Computed values

Q: What does r2SCAN ΔSCF give for the V_W-V_W associate in 2H-tungsten diselenide (2H polytype, at the measured lattice, charge 0, atom: Se with 2 W at 2.47 to 2.54 Å, 2.5 Å from the defect) (remark: such values missed their lab check, which had only other elements)?
A: The EB(Se 3d) − EB(Se 3d, perfect crystal) is -1.05 eV, the initial-state contribution to the Se 3d core-level shift relative to the perfect crystal is -0.78 eV and the final-state contribution to the Se 3d core-level shift relative to the perfect crystal is -0.27 eV.